{"compound": "adsorbate-free Ru(0001)", "system": "surface Ru atom (bonded to H and 9 Ru, and to C of the adsorbate; level with the adsorbate-free surface's top heavy atom; one of 4 alike) beside intact adsorbed Mo(C6H6)2, coverage 0.99 per nm²", "method": "RPBE ΔSCF on r2SCAN+rVV10 geometries", "remark": "its lab check passed, but had no case like this; partly dissociated, with a bond stretched by over 18%; at best metastable, as a reacted form is lower", "EB(Ru 3d5/2) (EF = 0, calibrated to one experimental line) [eV]": 279.67, "EB(Ru 3d5/2) − EB(substrate Ru 3d5/2) [eV]": -0.33}